With r2SCAN, we obtain for monoclinic Zr₂Cr₂Mn₁₅ intermetallic (space group Cm, No. 8) a volume of 15.4 Å^3/atom.

Calculations on Ni3Cr2V(PO4)6 (space group R3) with r2SCAN+U yield an average Bader volume of Ni of 8.3 Å3, an average Bader volume of Cr of 8.5 Å3, an average Bader volume of V of 6.4 Å3, an average Bader volume of P of 2.9 Å3 and an average Bader volume of O of 14.4 Å3.

Calculations on tetragonal Mg₂Pt₉Ga intermetallic (space group P4/mmm, No. 123) with r2SCAN yield a magnitude of C_Q(Ga) of 0.987 MHz and a highest nuclear quadrupole resonance frequency of gallium of 0.494 MHz.

Calculations on tetragonal VCuGa intermetallic (space group I4mm, No. 107) with r2SCAN yield an average Bader volume of V of 11.6 Å3, an average Bader volume of Cu of 13.6 Å3 and an average Bader volume of Ga of 14.7 Å3.

With r2SCAN, we obtain for tetragonal Pt₉AuAl₂ intermetallic (space group P4/mmm, No. 123) a G of 69.0 GPa, a modulus of elasticity in tension of 189 GPa, a ν of 0.37, a crystallographic density D_x of 18.4 g/cc, a bulk modulus (K) of 241 GPa and an A^U of 0.44.

With r2SCAN, we obtain for L12 GaNi₃ a reflectance at 450 nm of 60 %, a reflectance at 550 nm of 69 %, a reflectance at 633 nm of 67 % and a reflectance at 650 nm of 68 %.

With r2SCAN, we obtain for BaMnH9 (space group P63/mmc) a formation energy from the elements of -0.20 eV per atom.

With r2SCAN, we obtain for SrY3Al8 (space group R3m) a bulk modulus B of 75 GPa.

With r2SCAN, we obtain for TlSbF4 (space group P21/c) a minimum Sb–F interatomic distance of 1.96 Å and a minimum Tl–F interatomic distance of 2.65 Å.

With r2SCAN, we obtain for Sr2Ag9Zn6 (space group P6/mmm) a volume of 21.0 Å^3/atom.

With r2SCAN, we obtain for tetragonal CaHfAu₄ intermetallic (space group P4/mmm, No. 123) a 400–700 nm absorption cross section per volume of a sphere in water in the small-particle limit of 18 μm²/μm³ and a 700–1350 nm absorption cross section per volume of a sphere in water in the small-particle limit of 6.0 μm²/μm³.

Calculations on the 121Sb Mössbauer spectrum of Li3GdSb2 (space group P-3m1) with r2SCAN yield a δ_IS (Sb, rel. to InSb) of 1.67 mm/s, a signed quadrupole coupling constant (QCC) of Sb of -0.45 mm/s, a V_zz at the Sb nucleus of 1.02 ×10²¹ V/m² and a (V_xx − V_yy)/V_zz at the Sb site of 0.07.